formula & space group & case & method & remark & result \\
\hline
ordered Hf$_{0.5}$Zr$_{0.5}$S$_{2}$ & P-3m1, #164 & using the HfTiS$_{4}$ cell parameters & HSE06 & - & calculated smallest valence-to-conduction band gap at the same k-point 2.133 eV \\
SnSe$_{2}$ & - & sheet, in-plane strain: +1.2%, biaxial & SevenNet-0+D3(BJ) (machine-learned potential) & without LO-TO splitting & maximum zone-center phonon frequency (no LO-TO splitting) 192 cm-1 \\
NiBe$_{3}$RbF$_{9}$ & P-6c2, #188 & - & r2SCAN & - & maximum spin magnetic moment on a single atom 1.790 μB \\
Ni$_{2}$Hf$_{3}$Si$_{3}$ & Cmcm, #63 & - & r2SCAN & - & calculated E$_{gap}$ 0.00 eV \\
Co2Pt5NiSi8 & Cm & - & MACE-MPA-0 (machine-learned potential) & - & K$_{0}$ 188 GPa \\
SnHfS$_{2}$Se$_{2}$ & P3m1, #156 & under 1 GPa pressure & PBE+D3(BJ) & - & lowest zone-centre optic mode frequency (negative when imaginary) 25.13 cm-1 \\
ordered Ga$_{0.75}$Al$_{0.25}$As & Pmm2, #25 & -2% biaxial strain parallel to (100) & PET-OMAD-S (machine-learned potential) & - & lowest zone-centre optic mode frequency (negative when imaginary) 65.21 cm-1 \\
GaInCu$_{2}$O$_{4}$ & P2/m, #10 & using the Cu$_{2}$InAlO$_{4}$ cell parameters & PBEsol & - & lowest zone-centre optic mode frequency (negative when imaginary) 41.88 cm-1 \\
ordered Ge$_{0.3}$Si$_{0.7}$ & Imm2, #44 & +3% equibiaxial strain in (001), other strain components zero & PET-OMAD-S (machine-learned potential) & - & energy relative to the unstrained structure 20.19 meV per atom; average in-plane normal stress (+ tensile, − compressive) 4.887 GPa \\
CrCaCl$_{5}$ & C2/c, #15 & alternating spin-up and spin-down (001) planes & PBEsol & - & net magnetic moment μ 0.00 μ_B/atom \\
1T-TiTe$_{2}$ & P-3m1, #164 & +3% equibiaxial strain in (0001), other strain components zero & PBE+D3(BJ) & - & avg. NN distance r$_{NN}$ 2.775 Å; minimum first-shell distance around Te 2.775 Å; longest Te–X distance (X = first-shell neighbor) 2.775 Å \\
VCsAs$_{2}$Te$_{7}$ & C2, #5 & - & MACE-MPA-0 (machine-learned potential) & - & ΔH$_{f}$ -0.19 eV/atom \\
ordered WS$_{1.5}$Se$_{0.5}$ & - & sheet, uniaxial Δa/a$_{0}$ = +2%, with a the shortest lattice vector & r2SCAN & doubtful & ionisation energy 5.53 eV \\
cristobalite-type BPO4 & I-4 & -3% biaxial strain in the (001) plane, other dimensions held & PBE & without LO-TO splitting & maximum zone-center phonon frequency (no LO-TO splitting) 1082 cm-1 \\
Au3Ag3Sn2 & Amm2 & - & PBE & - & longest Au–X distance (X = first-shell neighbor) 3.098 Å \\
VTa$_{2}$C$_{3}$ & P-3m1, #164 & ε_[0001] = -2.4%, uniaxial & optB88-vdW & - & density of electronic states g(E) within roughly 0.2 eV on either side of the Fermi level 0.419 states/eV per atom \\